DFT results

vdW-DF-cx predicts that Nb2Cd3Ir3 (space group R-3m) (1 + 1 superlattice) has an average volume per atom of 16.5 Å³ per atom.